Crystal & Space group & System & Functional & Result \\
\hline
ScGa2Al3N6 & P3m1 & P substituting for N (site 4 of 6), 1 in 18 & HSE06 & substitution energy 2.67 eV \\
CaCuBi & P31m & - & r2SCAN & lattice constant a 7.315 Å; unit cell dimension c 4.588 Å \\
(100) In$_2$Pd surface & No. 140 & 9.8 Å thin film & r2SCAN & surface formation energy 0.83 J/m² \\
RbTlS5 & Cm & Cl substituting for S (site 3 of 3), 1 in 20 & optPBE-vdW & net spin magnetization integrated over the cell 1 μ_B; largest atomic spin magnetic moment 0.211 μ_B \\